Calculated properties

Task: estimate the r²SCAN ΔSCF on r²SCAN+rVV10 geometries result for a surface Cu atom (bonded to 9 Cu, and to C of the adsorbate; 0.1 Å above the adsorbate-free surface's top heavy atom; one of 3 alike) beside reacted ZnMe2 (split into CH3Zn (on Cu) and CH3 (on Cu)) on bare Cu(111) (coverage 1.14 per nm²) (remark: its lab check passed, but had no case like this; other products may be lower).
Answer: core-level Cu 2p3/2 binding energy (from the Fermi level, calibrated to one measured line) 932.62 eV, core-level Cu 2p3/2 binding-energy shift (relative to the substrate's own line) -0.18 eV, initial-state part of the Cu 2p3/2 shift (relative to the substrate's own line) -0.18 eV and final-state (screening) part of the Cu 2p3/2 shift (relative to the substrate's own line) 0.00 eV